Computed values

Compound	Symmetry	System	Method	Remark	Result
Mg3Ge2	P4_32_12	silicon-on-germanium substitution (SiGe), 1 in 16	PBEsol	-	ΔE_sub 0.3 eV
Sc5Se4	I4/m	-	rev-vdW-DF2	-	N(E) within ~0.4 eV of EF 0.851 states/eV per atom
CaV2O6	C2/c	(010) surface, 9.8 Å film	HSE12	-	VBM depth below vacuum 9.3 eV
Fe8Co2Si	C2/m	(1 0 0) face, 13.7 Å film	PET-OMat-S (machine-learned potential)	-	E_surf 2.8 J/m^2
Ti3PN	Cmcm	(1 1 0) face, 12.1 Å film	PBEsol	-	E_surf 2.6 J/m^2
Sr3Au2Sn2	C2/m	(001) surface, 15.1 Å film	HSE06	-	computed band gap 0.0 eV
FeAuSb4	P2/m	(110) surface, 12.5 Å film	PBEsol	-	E_surf 0.6 J/m^2
Au2SnSb2	R-3m	neutral gold vacancy (VAu), 35-atom cell, from the pure elements	PBEsol	-	ΔEf 0.7 eV
Sr6ZrO8	Fm-3m	-	HSE06	-	computed widest DOS gap near the Fermi level EF 5.272 eV; computed HOMO-LUMO gap 5.272 eV
NbMo3C2N2	P-6m2	neutral molybdenum vacancy (VMo) (next to 6 C), 32-atom cell	r2SCAN	-	average outward displacement of the defect's nearest neighbors 0.085 Å; maximum host-atom displacement 0.266 Å
α-tungsten	-	substitutional lanthanum impurity (LaW), 1 in 32	r2SCAN	-	N(E) within ~0.4 eV of EF 0.440 states/eV per atom
LaScRu2O6	R3	-	OFR2	-	net spin moment 0.2 Bohr magnetons per atom
ZrCrAlC	P-6m2	-	r2SCAN	-	N(E) within ~0.4 eV of EF 0.392 states/eV per atom; spin polarisation in the vicinity of the Fermi level 14.17 %; largest local magnetic moment (spin contribution) 1.974 Bohr magnetons
CuGaTe2 (copper gallium telluride)	P3m1	(11-20) face, 6.4 Å film	PET-OMat-S (machine-learned potential)	-	E_surf 0.2 J/m^2
AlSeCl	P3m1	-	rev-vdW-DF2	-	bulk modulus K 24 GPa
InAlSb2	R3m	-	r2SCAN	-	atomic volume 32 Å3/atom
Mg3Ag2Ga9	C2/m	copper-on-silver substitution (CuAg), 1 in 4	r2SCAN+SOC	doubtful: it includes the strain energy of another functional's geometry	ΔE_sub -0.2 eV
PbZnSe2	P6_3mc	silver-on-lead substitution (AgPb), 1 in 8	BEEF-vdW	doubtful	ΔE_sub 1.4 eV
WMoSSe3	P21/m	neutral W-on-Mo antisite, 24-atom cell, from the pure elements	r2SCAN+D3(BJ)	-	ΔEf 0.3 eV
NbRu5Al4	P4/mmm	(1 1 0) face, 8.6 Å film	MGGAC	-	N(E) within ~0.2 eV of EF 0.705 states/eV per atom
Ta2Nb2CN3	P-3m1	oxygen-on-nitrogen substitution (ON) (next to 6 Ta), 8.33% O	WC	-	N(E) within ~0.4 eV of EF 0.350 states/eV per atom
SrLaAg2Ge2	P-3m1	(11-20) face, 4.5 Å film	PET-OMAD-S (machine-learned potential)	-	E_surf 1.0 J/m^2
TiCo4Pt	F-43m	Ir substituting for Co, 1 in 16	LDA	doubtful: it includes the strain energy of another functional's geometry	ΔE_sub 0.4 eV
CaIrAl5Ga	P4mm	-	SevenNet-0 (machine-learned potential)	-	E_f -0.5 eV atom⁻¹